First-principles data

Ta3HfW2 [P4/mmm, tetragonal] was studied in optB86b-vdW, where its mean atomic volume equals 18 Å3/atom.